Computed values

Crystal; Space group; Case; Theory; ²⁷Al C_Q [MHz]; net unpaired spin inside the atomic Voronoi polyhedron [electrons]
α-alumina; R-3c; rhenium substituting for aluminum, charge +2, spin 1, about C1 symmetry, nucleus: Al with 6 O at 1.81 to 2.05 Å, 2.9 Å from the atom with the most spin; PBEsol on HSE06 geometries; -3.52; 0.006
wurtzite aluminum nitride; -; gallium substituting for aluminum adjacent to sulfur substituting for nitrogen, charge 0, spin 1/2, about Cs symmetry, nucleus: Al with 4 N at 1.87 to 1.90 Å, 4.93 Å from the atom with the most spin, mean of 2 alike; r²SCAN on HSE06 geometries; 2.21; 0.009